Calculations on substitutional B on the As site (BAs) in zinc-blende gallium(III) arsenide (F-43m) (-2 charge state, T_d symmetry) with RPBE at r²SCAN's lattice yield a mean distance from B to 4 Ga neighbours (for the defect's B, 64-site cell, one k-point) of 2.078 Å.